First-principles data

Li2CuSi2 (space group I41/amd) by isotropic Eliashberg theory in r2SCAN => superconducting temperature by isotropic Eliashberg theory in r2SCAN 0.0 K